Simulation summary

Ti₂AlN (P6₃/mmc, No. 194), Rh interstitial defect (Rhᵢ) by r2SCAN → magnetic moment on the Rh atom 0 μ_B, trace of the relaxation volume tensor 12.2 Å3, closest Rh-Al contact 2.25 Å, closest Rh-Ti contact 2.57 Å
acetylacetone (enol) adsorbed on Cu(100), with half a layer of Cl in fourfold hollows (c(2×2)), coverage 0.99 per nm², intact by r²SCAN+rVV10 → substrate deformation energy E_def,sub 0.00 eV, deformation energy of the adsorbate 0.00 eV, adsorbate-surface interaction energy E_int at the adsorbed geometry -0.44 eV, change in nonlocal dispersion energy on adsorption -0.33 eV